First-principles data

r2SCAN run on YNiGaAl3 (Cmcm) finished: L* value = 79, color coordinate a* = 0.00, CIE 1976 b* coordinate = -1, chroma (C*ab) = 1